Calculated properties

Formula, System, Theory, Remark, Peak cross-section of the O K-edge absorption (the only peak) [Mb]
reduced-density amorphous InGaZnO4 (ρ = 5.24 g cm⁻³), "mean spectrum of 8 random O atoms, quenched, defect-free, sample ID 5, 1 eV broadening applied, energy calibrant: measured ZnO peak", r2SCAN with half a core hole, not checked against measurements; a learned potential made the glass, 0.90